With r²SCAN, we obtain for Mo interstitial at the interstitial-type Frank partial dislocation in Si (Fd-3m) (Burgers vector 1/3⟨111⟩, line along ⟨110⟩, fault plane (111), core structure: 5/7 ring, with every atom fourfold, one defect per 15.4 Å of line) (remark: this method missed its lab check) a binding energy to the dislocation (positive if they attract, charge 0) of 0.76 eV and a binding energy to the dislocation (positive if they attract, charge +1) of 0.80 eV.